Calculated properties

Task: estimate the r2SCAN result for the (110) surface of indium gallium arsenide InGa2As3 in C2221, #20 (11.0 Å film).
Answer: mean nearest-neighbour distance 2.520 Å, distance between the top and bottom atomic planes of the slab 9.711 Å and minimum interatomic distance 2.423 Å

Q: What does PBEsol give for the (0001) surface of palladium selenide Pd3Se2 in R32, #155 (7.8 Å film)?
A: The mean nearest-neighbour distance is 2.477 Å, the distance between the top and bottom atomic planes of the slab is 6.468 Å and the minimum interatomic distance is 2.429 Å.

Q: What does r2SCAN+D3(BJ) give for a free-standing 2D crystal of Ta2BSe2 in R-3m, #166 (1 layer)?
A: The mean nearest-neighbour distance is 2.419 Å, the height difference Δz between the highest and lowest atoms is 5.900 Å and the unit-cell parameter a is 3.369 Å.

Q: What does r2SCAN give for the (10-10) surface of zirconium rhodium germanide ZrRh3Ge2 in P63/mmc, #194 (11.0 Å film)?
A: The mean nearest-neighbour distance is 2.531 Å, the distance between the top and bottom atomic planes of the slab is 9.717 Å and the minimum interatomic distance is 2.374 Å.